DFT results

As measured, Cu (Fm-3m) has a Poisson's ratio of 0.326 and a longitudinal speed of sound of 4760 m/s, or 4.76 km/s (298 K, annealed). Calculations on copper with PBE (remark: doubtful) yield a Poisson's ratio (Hill average) of 0.338 and a longitudinal speed of sound in a polycrystal of 4.847 km/s.

With LDA, we obtain for GaAlB2N4 (Cm) a hole mass (harmonic mean over directions) of 0.691 m_e.

Calculations on ScYAlN3 (P3m1) with PBE yield a density of 4.858 g/cm³, a mean distance to the nearest neighbour of 2.230 Å, a lattice constant a of 3.209 Å, a lattice constant c of 7.774 Å and a mean distance from the Y site to its 6 nearest neighbours of 2.361 Å.

With PET-OMat-S (machine-learned potential), we obtain for Al4NAs3 (Pmm2) a shear modulus (Hill average) of 44.92 GPa, a Young's modulus (Hill average) of 113.2 GPa, a Poisson's ratio (Hill average) of 0.261, a Vickers hardness (empirical estimate) of 6.783 GPa, a longitudinal speed of sound in a polycrystal of 6.127 km/s and a transverse speed of sound in a polycrystal of 3.486 km/s.